Calculated properties

ZrSnO4 [Cmmm] by DD-r2SCANH with spin-orbit coupling -> DD-r2SCANH minimum direct gap minus fundamental gap 0.00 eV
NaMgBO3 [C2/c], (111) surface by r2SCAN+rVV10 -> surface energy σ 1.17 J/m^2